{"compound": "Bi2O11Ti4", "space_group": "C2/m, no. 12", "system": "+1% strain along [010], no Poisson relaxation", "method": "HSE", "average distance from each atom to its closest neighbor [Å]": 1.938, "shortest Ti nearest-neighbour distance [Å]": 1.783, "distance from titanium to the furthest atom in its first coordination sphere [Å]": 2.269}
{"compound": "AsAu", "space_group": "I4/mmm, no. 139", "system": "lattice parameters set to AuSb values", "method": "r²SCAN", "average distance from each atom to its closest neighbor [Å]": 2.655, "avg. NN distance at the As site (6 neighbors) [Å]": 2.846}
{"compound": "Ga8PAs3Sb4", "space_group": "R3m", "system": "on the lattice of Al8PAs3Sb4", "method": "r²SCAN", "average distance from each atom to its closest neighbor [Å]": 2.519, "avg. NN distance at the Ga site (4 neighbors) [Å]": 2.559}
{"compound": "Sn2As2Te5", "space_group": "Cm", "system": "on the lattice of Sn2Sb2Te5", "method": "r²SCAN", "average distance from each atom to its closest neighbor [Å]": 2.753, "avg. NN distance at the As site (6 neighbors) [Å]": 3.076}
{"compound": "Cs3LaS6Y2", "space_group": "Cm, no. 8", "system": "lattice parameters set to Cs3LaSc2S6 values", "method": "r²SCAN", "average distance from each atom to its closest neighbor [Å]": 2.900, "avg. NN distance at the Y site (6 neighbors) [Å]": 2.739}
{"compound": "AsLiRhSc", "space_group": "F-43m, no. 216", "system": "lattice parameters set to LiScRhSb values", "method": "r²SCAN", "average distance from each atom to its closest neighbor [Å]": 2.776, "avg. NN distance at the As site (8 neighbors) [Å]": 2.776}
{"compound": "pyrite-type GeN2", "system": "(001) in-plane biaxial strain of +1.5%, no out-of-plane cell relaxation", "method": "r²SCAN", "average distance from each atom to its closest neighbor [Å]": 1.643, "shortest Ge nearest-neighbour distance [Å]": 2.011, "distance from germanium to the furthest atom in its first coordination sphere [Å]": 2.041}
{"compound": "Ti2GaAl", "space_group": "Fm-3m", "system": "on the lattice of Sc2GaAl", "method": "r²SCAN", "average distance from each atom to its closest neighbor [Å]": 2.907, "avg. NN distance at the Ti site (8 neighbors) [Å]": 2.907}
{"compound": "Ga2B4As3Bi3", "space_group": "P3m1", "system": "on the lattice of Ga2B4As3Sb3", "method": "r²SCAN", "average distance from each atom to its closest neighbor [Å]": 2.226, "average distance from the Bi site to its first coordination shell [Å]": 2.312}
{"compound": "ZnInAsSe", "space_group": "R3m", "system": "+1% biaxial strain in the (0001) plane, other dimensions held", "method": "HSE", "average distance from each atom to its closest neighbor [Å]": 2.523, "shortest As nearest-neighbour distance [Å]": 2.455, "distance from arsenic to the furthest atom in its first coordination sphere [Å]": 2.602}
{"compound": "NSY2", "space_group": "P63/mmc, no. 194", "system": "lattice parameters set to Sc2NS values", "method": "r²SCAN", "average distance from each atom to its closest neighbor [Å]": 2.367, "avg. NN distance at the Y site (3 neighbors) [Å]": 2.294}
{"compound": "delafossite CuO2Y", "space_group": "R-3m, no. 166", "system": "(0001) in-plane biaxial strain of +2.4%, no out-of-plane cell relaxation", "method": "GGA-PBEsol", "average distance from each atom to its closest neighbor [Å]": 1.941, "shortest Cu nearest-neighbour distance [Å]": 1.820, "distance from copper to the furthest atom in its first coordination sphere [Å]": 1.820}
{"compound": "Al2As4BGa", "space_group": "P3m1, no. 156", "system": "lattice parameters set to GaAl2BP4 values", "method": "r²SCAN", "average distance from each atom to its closest neighbor [Å]": 2.232, "average distance from the As site to its first coordination shell [Å]": 2.278}
{"compound": "ordered Sr0.5Ca0.5AuP", "space_group": "P-3m1, no. 164", "system": "lattice parameters set to SrCaAg2P2 values", "method": "r²SCAN", "average distance from each atom to its closest neighbor [Å]": 2.749, "avg. NN distance at the Au site (3 neighbors) [Å]": 2.520}
{"compound": "H2Kr", "space_group": "P42/mnm, no. 136", "method": "r2SCAN+rVV10", "remark": "doubtful", "average distance from each atom to its closest neighbor [Å]": 1.525, "lattice parameter a [Å]": 4.898, "unit-cell edge length c [Å]": 6.895}
{"compound": "AlO6Sb2Sc", "space_group": "R3m, no. 160", "system": "applied [1-100]–[0001] shear of +0.75%", "method": "r²SCAN", "average distance from each atom to its closest neighbor [Å]": 1.955, "shortest Sc nearest-neighbour distance [Å]": 1.998, "distance from scandium to the furthest atom in its first coordination sphere [Å]": 2.268}
{"compound": "HfO6SnSr2", "space_group": "C2/m, no. 12", "system": "lattice parameters set to Sr2TiSnO6 values", "method": "r²SCAN", "average distance from each atom to its closest neighbor [Å]": 2.099, "avg. NN distance at the Hf site (6 neighbors) [Å]": 2.032}
{"compound": "F6PbSr", "space_group": "R-3, no. 148", "system": "applied [1-100]–[11-20] shear of +2.25%", "method": "r²SCAN", "average distance from each atom to its closest neighbor [Å]": 2.113, "shortest Pb nearest-neighbour distance [Å]": 2.069, "distance from lead to the furthest atom in its first coordination sphere [Å]": 2.072}
{"compound": "CaS2", "space_group": "I4/mcm", "system": "on the lattice of SrS2", "method": "r²SCAN", "average distance from each atom to its closest neighbor [Å]": 2.454, "avg. NN distance at the Ca site (8 neighbors) [Å]": 3.097}
{"compound": "Pd7Zn", "space_group": "Fm-3m, no. 225", "system": "lattice parameters set to Au7Zn values", "method": "r²SCAN", "average distance from each atom to its closest neighbor [Å]": 2.894, "avg. NN distance at the Pd site (12 neighbors) [Å]": 2.894}
{"compound": "CuNiRhZr", "space_group": "Pmmm, no. 47", "system": "+4.5% strain along [001], no Poisson relaxation", "method": "r²SCAN", "average distance from each atom to its closest neighbor [Å]": 2.656, "shortest Rh nearest-neighbour distance [Å]": 2.656, "distance from rhodium to the furthest atom in its first coordination sphere [Å]": 2.852}
{"compound": "Al2O4Zn spinel", "system": "(110) in-plane biaxial strain of -3%, no out-of-plane cell relaxation", "method": "r²SCAN", "average distance from each atom to its closest neighbor [Å]": 1.875, "shortest Al nearest-neighbour distance [Å]": 1.868, "distance from aluminum to the furthest atom in its first coordination sphere [Å]": 1.889}
{"compound": "Ba2NiCu", "space_group": "Amm2", "system": "on the lattice of Ba2PtCu", "method": "GGA-PBEsol", "average distance from each atom to its closest neighbor [Å]": 2.749, "avg. NN distance at the Ni site (2 neighbors) [Å]": 2.454}
{"compound": "Cl2F4Rb2S", "space_group": "I4/mmm, no. 139", "system": "lattice parameters set to Cs2SF4Cl2 values", "method": "GGA-PBEsol", "average distance from each atom to its closest neighbor [Å]": 2.211, "avg. NN distance at the Rb site (4 neighbors) [Å]": 2.981}
{"compound": "Ge4PbS2SnTe4", "space_group": "Cm, no. 8", "system": "(001) in-plane biaxial strain of +3%, no out-of-plane cell relaxation", "method": "HSE", "average distance from each atom to its closest neighbor [Å]": 2.785, "shortest Sn nearest-neighbour distance [Å]": 2.639, "distance from tin to the furthest atom in its first coordination sphere [Å]": 2.731}
{"compound": "As2CuSe2Tl3", "space_group": "P-4m2, no. 115", "system": "lattice parameters set to CuIn3As2Se2 values", "method": "r²SCAN", "average distance from each atom to its closest neighbor [Å]": 2.548, "avg. NN distance at the Tl site (4 neighbors) [Å]": 2.655}
{"compound": "scheelite-type O4ScV", "system": "(110) in-plane biaxial strain of +2%, no out-of-plane cell relaxation", "method": "r²SCAN", "average distance from each atom to its closest neighbor [Å]": 1.812, "shortest V nearest-neighbour distance [Å]": 1.727, "distance from vanadium to the furthest atom in its first coordination sphere [Å]": 1.742}
{"compound": "Cs2Pb2I2Cl3Br", "space_group": "Amm2", "system": "+5.4% shear strain between [100] and [001]", "method": "HSE", "average distance from each atom to its closest neighbor [Å]": 3.118, "shortest Br nearest-neighbour distance [Å]": 3.037, "distance from bromine to the furthest atom in its first coordination sphere [Å]": 3.037}
{"compound": "SrSnHgO2Br2", "space_group": "Cm", "system": "on the lattice of SrSnHgO2Cl2", "method": "r²SCAN", "average distance from each atom to its closest neighbor [Å]": 2.413, "average distance from the Br site to its first coordination shell [Å]": 3.150}
{"compound": "BaAl2SiSe6", "space_group": "P1", "system": "+2.4% biaxial strain in the (010) plane, other dimensions held", "method": "HSE", "average distance from each atom to its closest neighbor [Å]": 2.438, "shortest Ba nearest-neighbour distance [Å]": 3.472, "distance from barium to the furthest atom in its first coordination sphere [Å]": 4.148}
{"compound": "ordered Mg0.5Cd0.25Zn0.25Se", "space_group": "P-42m, no. 111", "system": "lattice parameters set to Mg2CdZnS4 values", "method": "r²SCAN", "average distance from each atom to its closest neighbor [Å]": 2.405, "avg. NN distance at the Se site (4 neighbors) [Å]": 2.446}
{"compound": "Ba3C4La", "space_group": "I4/mmm, no. 139", "system": "lattice parameters set to Ba3LaO4 values", "method": "r²SCAN", "average distance from each atom to its closest neighbor [Å]": 2.524, "avg. NN distance at the C site (6 neighbors) [Å]": 2.733}